Simulation summary

Si₃₂P₄O₇₄ model of phosphosilicate glass with one phosphorus atom per eight silicon atoms, one HCl molecule, one amorphous cell, at its Si9P1O10 ring bottleneck, nearest atom 2.14 Å from the center in the gas-free matrix, minimum penetrant–matrix distance H–O 2.06 Å; transition-state theory on r2SCAN+rVV10 (remark: not checked against measurements; the glass is a bond-switching model; for the intact gas, which may also react with the glass; a lower path may be missing; uncertain by an order of magnitude or more; a real film may be far more permeable); common logarithm of that cell's permeation coefficient in mol/(m s Pa) for a dilute gas at 200 °C: -27.2; common logarithm of that cell's permeation coefficient in mol/(m s Pa) for a dilute gas at 400 °C: -23.5; common logarithm of that cell's permeation coefficient in mol/(m s Pa) for a dilute gas at 900 °C: -19.7
Si₄₀O₄₀N₁₈C₁₀H₁₄ model of amorphous SiOCN with 11 at.% hydrogen, one triplet O2 molecule; transition-state theory on PBE0-D3(BJ) on r2SCAN+rVV10 geometries (remark: not checked against measurements; the glass is a bond-switching model; the search can miss sites where the gas takes an electron or reacts; uncertain by an order of magnitude or more; a real film may be far more permeable; in some cells the barrier is only a lower bound for its path); base-10 logarithm of the dilute-gas permeability P in mol/(m s Pa) at 25 °C, median across 5 cells: -26.0; base-10 logarithm of the dilute-gas permeability P in mol/(m s Pa) at 200 °C, median across 5 cells: -21.8; base-10 logarithm of the dilute-gas permeability P in mol/(m s Pa) at 400 °C, median across 5 cells: -19.7
a-SiOₓ (x = 1.75, Si₄₀O₇₀ model), one Ar atom, bottleneck of one cell, ring = 7 Si + 6 O, d(bottleneck center–nearest atom) = 2.17 Å in the unperturbed host, guest–host d_min = 2.62 Å for Ar···O; transition-state theory on r2SCAN+rVV10 (remark: not checked against measurements; the glass is a bond-switching model; may hold only below about 10^5 Pa; uncertain by an order of magnitude or more; a real film may be far more permeable); common logarithm of that cell's permeation coefficient in mol/(m s Pa) for a dilute gas at 25 °C: -38.3
fluorinated silicate glass (SiOF) containing 7 at.% F (Si₃₆F₈O₆₈ cell), one Ne atom; transition-state theory on rev-vdW-DF2 on r2SCAN+rVV10 geometries (remark: not checked against measurements; the glass is a bond-switching model; uncertain by an order of magnitude or more; a real film may be far more permeable; in some cells the top is approximate, as no saddle converged); base-10 logarithm of the dilute-gas permeability P in mol/(m s Pa) at 25 °C, median across 5 cells: -18.5; base-10 logarithm of the dilute-gas permeability P in mol/(m s Pa) at 200 °C, median across 5 cells: -16.7; base-10 logarithm of the dilute-gas permeability P in mol/(m s Pa) at 400 °C, median across 5 cells: -15.7; base-10 logarithm of the dilute-gas permeability P in mol/(m s Pa) at 900 °C, median across 5 cells: -14.7
porous OSG (SiCOH) network of composition Si₂₇C₁₈O₄₅H₅₄ with three Si atoms for every two methyl groups, one NH3 molecule; transition-state theory on r2SCAN+rVV10 (remark: not checked against measurements; the glass is a bond-switching model; uncertain by an order of magnitude or more; a real film may be far more permeable; in some cells what the saddle joins is unconfirmed, or one of the path's saddles is unconfirmed, so the barrier may be too low, or a lower path may be missing, or the top is approximate, as no saddle converged); base-10 logarithm of the dilute-gas permeability P in mol/(m s Pa) at 25 °C, median across 5 cells: -11.0; base-10 logarithm of the dilute-gas permeability P in mol/(m s Pa) at 200 °C, median across 5 cells: -12.1; base-10 logarithm of the dilute-gas permeability P in mol/(m s Pa) at 400 °C, median across 5 cells: -12.5
amorphous Al2O3, one Ar atom, at one cell's bottleneck, in a ring of 5 Al and 5 O atoms, centred 1.9 Å from the nearest atom of the undisturbed glass, closest contact Ar to Al 2.46 Å; transition-state theory on r2SCAN+rVV10 (remark: not checked against measurements; a learned potential made the glass; bonds of the glass change; uncertain by an order of magnitude or more; a real film may be far more permeable); common logarithm of that cell's permeation coefficient in mol/(m s Pa) for a dilute gas at 25 °C: -97.4; common logarithm of that cell's permeation coefficient in mol/(m s Pa) for a dilute gas at 200 °C: -66.7; common logarithm of that cell's permeation coefficient in mol/(m s Pa) for a dilute gas at 400 °C: -51.2
hydrogenated amorphous SiC with 42 atomic percent hydrogen (simulated as Si₄₀C₄₄H₆₀), one CO molecule; transition-state theory on r2SCAN on r2SCAN+rVV10 geometries (remark: not checked against measurements; the glass is a bond-switching model; for the intact gas, which may also react with the glass; uncertain by an order of magnitude or more; a real film may be far more permeable; in some cells a lower path may be missing); base-10 logarithm of the dilute-gas permeability P in mol/(m s Pa) at 25 °C, median across 5 cells: -50.3; base-10 logarithm of the dilute-gas permeability P in mol/(m s Pa) at 200 °C, median across 5 cells: -37.5; base-10 logarithm of the dilute-gas permeability P in mol/(m s Pa) at 400 °C, median across 5 cells: -31.0
low-k organosilicate glass (SiCOH) with a 1:3 CH3:Si ratio (Si₃₀C₁₀O₅₅H₃₀ supercell), one Cl2 molecule, bottleneck geometry for a single cell: centre to nearest atom of the empty glass 0.96 Å, shortest guest–glass separation Cl···H 2.58 Å; transition-state theory on r2SCAN+rVV10 (remark: not checked against measurements; the glass is a bond-switching model; a lower path may be missing; uncertain by an order of magnitude or more; a real film may be far more permeable); common logarithm of that cell's permeation coefficient in mol/(m s Pa) for a dilute gas at 200 °C: -20.5; common logarithm of that cell's permeation coefficient in mol/(m s Pa) for a dilute gas at 400 °C: -19.0
amorphous hydrogenated silicon with 10 at.% hydrogen content (simulated as H₁₂Si₁₀₈), one NH3 molecule, bottleneck site of one cell, centred 1.32 Å from the nearest atom of the original gas-free glass, encircled by 10 Si ring atoms, nearest contact hydrogen to hydrogen at 1.62 Å; transition-state theory on r2SCAN+rVV10 (remark: not checked against measurements; a learned potential made the glass; may hold only below about 10^-5 Pa; for the intact gas, which may also react with the glass; a lower path may be missing; uncertain by an order of magnitude or more; a real film may be far more permeable); common logarithm of that cell's permeation coefficient in mol/(m s Pa) for a dilute gas at 25 °C: -73.5
hydrogenated amorphous silicon carbonitride (a-SiCN:H, 39 at.% H, Si₃₆N₂₂C₂₈H₅₄ cell), one CH4 molecule, bottleneck of one supercell, Si12C5N7 ring, centered 1.4 Å from the nearest atom of the pristine host, shortest guest–host distance 1.85 Å for H···H; transition-state theory on r2SCAN+rVV10 (remark: not checked against measurements; the glass is a bond-switching model; uncertain by an order of magnitude or more; a real film may be far more permeable); common logarithm of that cell's permeation coefficient in mol/(m s Pa) for a dilute gas at 25 °C: -48.1; common logarithm of that cell's permeation coefficient in mol/(m s Pa) for a dilute gas at 200 °C: -36.0; common logarithm of that cell's permeation coefficient in mol/(m s Pa) for a dilute gas at 400 °C: -29.9
a-C:H with 36 at.% H (modeled as C₉₆H₅₄), one triplet O2 molecule, bottleneck of a single cell, C17 ring, center 1.63 Å from nearest unperturbed host atom, min. contact O–H 1.96 Å; transition-state theory on r2SCAN+rVV10 (remark: not checked against measurements; the glass is a bond-switching model; the search can miss sites where the gas takes an electron or reacts; may hold only below about 10^5 Pa; a lower path may be missing; uncertain by an order of magnitude or more; a real film may be far more permeable); common logarithm of that cell's permeation coefficient in mol/(m s Pa) for a dilute gas at 25 °C: -39.4
amorphous SiO2, one H2O molecule; transition-state theory on r2SCAN+rVV10 (remark: this method missed its lab check on average over such films; a learned potential made the glass; uncertain by an order of magnitude or more; a real film may be far more permeable; in some cells what the saddle joins is unconfirmed, or the barrier is only a lower bound for its path, or the gas only turns or shifts at the saddle, or one of the path's saddles is unconfirmed, so the barrier may be too low, or the top is approximate, as no saddle converged, or a lower path may be missing); base-10 logarithm of the dilute-gas permeability P in mol/(m s Pa) at 200 °C, median across 5 cells: -17.4; base-10 logarithm of the dilute-gas permeability P in mol/(m s Pa) at 400 °C, median across 5 cells: -16.7; base-10 logarithm of the dilute-gas permeability P in mol/(m s Pa) at 900 °C, median across 5 cells: -15.8
hydrogenated amorphous silicon nitride (SiN:H) with 20% H (modelled as Si44N62H26), one HF molecule; transition-state theory on PBE0-D3(BJ) on r2SCAN+rVV10 geometries (remark: not checked against measurements; the glass is a bond-switching model; for the intact gas, which may also react with the glass; may be too low, as a cell with no path isn't counted; uncertain by an order of magnitude or more; a real film may be far more permeable; in some cells one of the path's saddles is unconfirmed, so the barrier may be too low); base-10 logarithm of the dilute-gas permeability P in mol/(m s Pa) at 200 °C, median across 3 cells: -18.6; base-10 logarithm of the dilute-gas permeability P in mol/(m s Pa) at 400 °C, median across 3 cells: -17.7
Si₂₈B₂₄N₅₄C₈H₁₀ model of amorphous SiBCN with 8 at.% hydrogen, one N2 molecule, at one cell's bottleneck, in a ring of 3 Si, 2 B, 1 C and 4 N atoms, centred 1.17 Å from the nearest atom of the undisturbed glass, closest contact N to N 2.26 Å; transition-state theory on r2SCAN+rVV10 (remark: not checked against measurements; the glass is a bond-switching model; for the intact gas, which may also react with the glass; counted from a lower form of the glass; uncertain by an order of magnitude or more; a real film may be far more permeable); common logarithm of that cell's permeation coefficient in mol/(m s Pa) for a dilute gas at 25 °C: -86.4; common logarithm of that cell's permeation coefficient in mol/(m s Pa) for a dilute gas at 200 °C: -60.3; common logarithm of that cell's permeation coefficient in mol/(m s Pa) for a dilute gas at 400 °C: -47.1
amorphous Si2N2O, one He atom, at one cell's bottleneck, in a ring of 6 Si, 4 N and 2 O atoms, centred 1.88 Å from the nearest atom of the undisturbed glass, closest contact He to O 2.02 Å; transition-state theory on r2SCAN+rVV10 (remark: not checked against measurements; a learned potential made the glass; uncertain by an order of magnitude or more; a real film may be far more permeable); common logarithm of that cell's permeation coefficient in mol/(m s Pa) for a dilute gas at 25 °C: -34.2; common logarithm of that cell's permeation coefficient in mol/(m s Pa) for a dilute gas at 200 °C: -26.6; common logarithm of that cell's permeation coefficient in mol/(m s Pa) for a dilute gas at 400 °C: -22.7; common logarithm of that cell's permeation coefficient in mol/(m s Pa) for a dilute gas at 900 °C: -18.8
Si₄₂C₁₀O₆₄ model of amorphous silicon oxycarbide containing 9 at.% carbon and no hydrogen, one NH3 molecule, bottleneck of one cell, ring = 9 Si + 9 O, d(bottleneck center–nearest atom) = 2.38 Å in the unperturbed host, guest–host d_min = 2.22 Å for H···O; transition-state theory on r2SCAN+rVV10 (remark: not checked against measurements; the glass is a bond-switching model; may hold only below about 10^-3 Pa; for the intact gas, which may also react with the glass; uncertain by an order of magnitude or more; a real film may be far more permeable); common logarithm of that cell's permeation coefficient in mol/(m s Pa) for a dilute gas at 25 °C: -20.8
borosilicate glass with four B to 15 Si (modelled as Si30B8O72), one Ar atom, at one cell's bottleneck, in a ring of 7 Si, 3 B and 10 O atoms, centred 2.34 Å from the nearest atom of the undisturbed glass, closest contact Ar to B 2.71 Å; transition-state theory on r2SCAN+rVV10 (remark: not checked against measurements; the glass is a bond-switching model; uncertain by an order of magnitude or more; a real film may be far more permeable); common logarithm of that cell's permeation coefficient in mol/(m s Pa) for a dilute gas at 200 °C: -18.3; common logarithm of that cell's permeation coefficient in mol/(m s Pa) for a dilute gas at 400 °C: -16.8; common logarithm of that cell's permeation coefficient in mol/(m s Pa) for a dilute gas at 900 °C: -15.3
hydrogenated amorphous silicon carbonitride (SiCN:H) with 21% H (modelled as Si46N32C26H28), one CO molecule, at one cell's bottleneck, centred 1.66 Å from the nearest atom of the undisturbed glass, closest contact C to H 1.96 Å; transition-state theory on r2SCAN+rVV10 (remark: not checked against measurements; the glass is a bond-switching model; for the intact gas, which may also react with the glass; the gas reacts beyond the saddle; uncertain by an order of magnitude or more; a real film may be far more permeable); common logarithm of that cell's permeation coefficient in mol/(m s Pa) for a dilute gas at 25 °C: -40.3; common logarithm of that cell's permeation coefficient in mol/(m s Pa) for a dilute gas at 200 °C: -31.3; common logarithm of that cell's permeation coefficient in mol/(m s Pa) for a dilute gas at 400 °C: -26.6
a-SiOₓ (x = 1.5, Si₄₄O₆₆ model), one H2O molecule; transition-state theory on r2SCAN+rVV10 (remark: not checked against measurements; the glass is a bond-switching model; may hold only below about 10^2 Pa; uncertain by an order of magnitude or more; a real film may be far more permeable); base-10 logarithm of the dilute-gas permeability P in mol/(m s Pa) at 25 °C, median across 5 cells: -21.1
sp²-bonded a-BN, one He atom, bottleneck of one cell, ring = 7 B + 7 N, d(bottleneck center–nearest atom) = 1.7 Å in the unperturbed host, guest–host d_min = 2.19 Å for He···N; transition-state theory on r2SCAN+rVV10 (remark: not checked against measurements; the glass is a bond-switching model; uncertain by an order of magnitude or more; a real film may be far more permeable); common logarithm of that cell's permeation coefficient in mol/(m s Pa) for a dilute gas at 25 °C: -31.6; common logarithm of that cell's permeation coefficient in mol/(m s Pa) for a dilute gas at 200 °C: -24.9; common logarithm of that cell's permeation coefficient in mol/(m s Pa) for a dilute gas at 400 °C: -21.4
organosilicate glass (SiCOH) with 25% of the bridging O atoms replaced by CH₂ (Si₃₂C₁₆O₄₈H₃₂ supercell), one HF molecule; transition-state theory on PBE0-D3(BJ) on r2SCAN+rVV10 geometries (remark: not checked against measurements; the glass is a bond-switching model; uncertain by an order of magnitude or more; a real film may be far more permeable); base-10 logarithm of the dilute-gas permeability P in mol/(m s Pa) at 200 °C, median across 5 cells: -14.7; base-10 logarithm of the dilute-gas permeability P in mol/(m s Pa) at 400 °C, median across 5 cells: -14.8
amorphous-phase Nb₂O₅, one Ar atom, bottleneck of one cell, ring = 7 Nb + 7 O, d(bottleneck center–nearest atom) = 1.86 Å in the unperturbed host, guest–host d_min = 2.46 Å for Ar···O; transition-state theory on r2SCAN+rVV10 (remark: not checked against measurements; a learned potential made the glass; bonds of the glass change; uncertain by an order of magnitude or more; a real film may be far more permeable); common logarithm of that cell's permeation coefficient in mol/(m s Pa) for a dilute gas at 25 °C: -53.4; common logarithm of that cell's permeation coefficient in mol/(m s Pa) for a dilute gas at 200 °C: -39.0; common logarithm of that cell's permeation coefficient in mol/(m s Pa) for a dilute gas at 400 °C: -31.6
amorphous-phase InGaZnO₄, one He atom; transition-state theory on r2SCAN on r2SCAN+rVV10 geometries (remark: not checked against measurements; a learned potential made the glass; uncertain by an order of magnitude or more; a real film may be far more permeable; in some cells the energy may include a settling of the glass); base-10 logarithm of the dilute-gas permeability P in mol/(m s Pa) at 25 °C, median across 5 cells: -41.9; base-10 logarithm of the dilute-gas permeability P in mol/(m s Pa) at 200 °C, median across 5 cells: -31.4; base-10 logarithm of the dilute-gas permeability P in mol/(m s Pa) at 400 °C, median across 5 cells: -26.1
BPSG oxide with atomic ratios B/Si = 3/14 and P/Si = 2/14 (simulation cell Si₂₈B₆P₄O₇₅), one H2 molecule, at the bottleneck of one simulation cell, in a ring of 5 Si, 1 B, 1 P and 7 O atoms, centered 2.1 Å from the nearest atom of the unperturbed glass, shortest contact H–O 2.38 Å; transition-state theory on r2SCAN+rVV10 (remark: not checked against measurements; the glass is a bond-switching model; uncertain by an order of magnitude or more; a real film may be far more permeable); common logarithm of that cell's permeation coefficient in mol/(m s Pa) for a dilute gas at 25 °C: -18.1; common logarithm of that cell's permeation coefficient in mol/(m s Pa) for a dilute gas at 200 °C: -16.1; common logarithm of that cell's permeation coefficient in mol/(m s Pa) for a dilute gas at 400 °C: -15.1; common logarithm of that cell's permeation coefficient in mol/(m s Pa) for a dilute gas at 900 °C: -13.9